DFT results

Q: What does r²SCAN give for Al₁₂Bi₂Ba₆O₂₇ (R3, No. 146)?
A: The electron effective mass is 2.00 m_e.

Q: What does r²SCAN give for GaIrRuV (F4̄3m, No. 216)?
A: The V 3d electron count per atom (filled states) is 3.7, the E_F-referenced center of mass of the occupied V 3d partial DOS is -2.70 eV, the Ru 4d electron count per atom (filled states) is 7.4, the E_F-referenced center of mass of the occupied Ru 4d partial DOS is -3.15 eV, the Ir 5d electron count per atom (filled states) is 8.0 and the E_F-referenced center of mass of the occupied Ir 5d partial DOS is -3.99 eV.

Q: What does r²SCAN give for LaCa₂SrS₄ (P2/m, No. 10)?
A: The unscreened plasma energy of the conduction electrons is 3.22 eV, the minimum unscreened plasma energy over polarizations is 3.00 eV, the energy of the lowest-lying plasmon is 1.39 eV, the interband threshold energy E_ib is 1.58 eV, the optical transparency window width ΔE above the plasmon is 0.19 eV and the solar absorptance of an opaque sample is 71 %.

Q: What does r²SCAN give for Au₃Sr₂Ge (Pmm2, No. 25)?
A: The mean Sr Bader volume is 18.7 Å³, the mean Au Bader volume is 29.3 Å³ and the mean Ge Bader volume is 24.7 Å³.